Simulation summary

TlBi (space group #63)
functional: r2SCAN+rVV10
net magnetization: 0.00 Bohr magnetons per atom

Tc7CuSi13 (space group #9)
functional: DFT-r2SCAN
net magnetization: 0.00 Bohr magnetons per atom

Cs2ThO3 (space group #193)
functional: DFT-r2SCAN
net magnetization: 0.00 Bohr magnetons per atom

ScTiP2 (space group #166)
functional: r2SCAN+rVV10
net magnetization: 0.00 Bohr magnetons per atom

NaZn(OH)3 (space group #106)
functional: DFT-r2SCAN
net magnetization: 0.00 Bohr magnetons per atom

ThZrSb (space group I4/mmm)
functional: r2SCAN+rVV10
net magnetization: 0.00 Bohr magnetons per atom

Ca2Pt2Al (space group #15)
functional: DFT-PBEsol
net magnetization: 0.00 Bohr magnetons per atom

Pd2BiTe (space group P-6m2)
functional: r2SCAN+rVV10
net magnetization: 0.00 Bohr magnetons per atom